Calculated properties

| compound | space group | method | result |
|---|---|---|---|
| Ba8SrPd4 | C2/m | r2SCAN meta-GGA | plasma energy ħω_p 1.68 eV; rms Fermi velocity ⟨v_F²⟩^(1/2) 3.07 ×10⁵ m/s; λ × ρ_0 56.5 ×10⁻¹⁶ Ω m²; minimum plasma frequency 1.36 eV; ω_p,max 1.94 eV; resistivity scaling figure of merit ρλ for the best axis 42.8 ×10⁻¹⁶ Ω m² |
| MgTiW(PO4)3 | Cc | r2SCAN+U | valence-band hole effective mass at an angle of 6° to c 28 m0 |
| Ba4BiSbO | Cmcm | r2SCAN+rVV10 | ΔE_hull 7 meV per atom; atomisation energy per atom 4.21 eV per atom; mass per unit volume 5.83 g/cm³; spin-orbit-corrected formation energy per atom -1.761 eV per atom |
| Rb2SnTe2 | Cmc2_1 | r2SCAN+rVV10 | occupied Te 5s band center relative to the valence band maximum -10.18 eV; Te 5p electron count per atom (filled states) 4.8; occupied Te 5p band center relative to the valence band maximum -1.41 eV |